DFT results

Formula, Symmetry, Theory, Mean electron mass [m_e]
Mn15O28, P-1, r2SCAN+U, 2.40
Tl3Np2PuSe6, C2/m, r2SCAN+rVV10, 5.50
Mn2GeSe4, I-4, r2SCAN+rVV10, 0.89
La2MgSiO6, R-3, r²SCAN, 0.95
InPO4, Pnma, r²SCAN, 0.42
Tl2FeP2O6, C2/m, r2SCAN+U, 3.30
LaAl2CmO6, Imm2, r²SCAN, 6.20
NaTl2SbO6, R3, r²SCAN, 0.25
Ag2GeO4, Fddd, r²SCAN, 0.99
sodium magnesium cadmium fluoride (Na2MgCdF6), P2_1/c, r²SCAN, 0.58
Cu2Mn3V(PO4)6, P1, r2SCAN+U, 11.00
magnesium aluminum vanadium oxide (MgAlVO4), Imma, r2SCAN+U, 4.10
Cd2P2O7, P-1, r²SCAN, 0.44
Rb2CuSbCl6, Fm-3m, r2SCAN+rVV10, 0.38
Sr3Cu2Sc2O5S2, I4/mmm, r²SCAN, 0.44
Rb4Y3PuTe8, R-3m, r2SCAN+rVV10, 20.00
ytterbium indium bromide (YbInBr3), Cmcm, r2SCAN+rVV10, 0.43
Bi3CrO7, C2221, r2SCAN+U, 1.50
Ag2ScCl5, Cmcm, r2SCAN+rVV10, 3.70
AgPbH2Cl8, P-1, r2SCAN+rVV10, 17.00
Rb2TeSe2, Cmc2_1, r2SCAN+rVV10, 0.53
BaAgF5, P-1, r²SCAN, 16.00
rubidium mercury manganese chloride (RbHg2MnCl8), P-1, r2SCAN+U+rVV10, 6.80
NaIn2UCl6, R3, r2SCAN+U, 1.00
potassium lithium plutonium chloride (KLiPuCl5), C2/c, r2SCAN+rVV10, 23.00
KSrBe2(BO3)2F, P6_3/m, r²SCAN, 0.55
AuSCl, P-1, r2SCAN+rVV10, 0.31
cesium cobalt bromide (CsCoBr3), C2/m, r2SCAN+U+rVV10, 27.00
cesium rubidium chromium hydride (Cs2RbCrH6), Fm-3m, r²SCAN, 0.79
YCrCl6, C2, r2SCAN+U+rVV10, 4.40
antipolar orthorhombic ZrO2, -, r²SCAN, 1.50
cadmium cobalt tin oxide (CdCoSnO4), Imma, r2SCAN+U, 0.26